First-principles data

Calculations on F incorporated on the N sublattice paired with P incorporated on the N sublattice in wurtzite gallium nitride (charge +1, spin 1/2, about C1 symmetry, nucleus: Ga with 4 N at 1.93 to 1.95 Å, 5.17 Å from the atom with the most spin) with HSE06 hybrid DFT (remark: this charge is never the stable one; the isotropic part lacks core polarization) yield an isotropic ⁶⁹Ga hyperfine coupling a of 45.6 MHz and an axial ⁶⁹Ga hyperfine coupling b (A∥ = a + 2b) of 2.96 MHz.